DFT results

With DFT-r2SCAN, we obtain for LuNbOs2 in P4/mmm, #123 an E_f of -0.4 eV atom⁻¹. Calculations on La2HgO2S2 in P42/nmc, #137 with DFT-HSE06 yield an E_f of -2.4 eV atom⁻¹.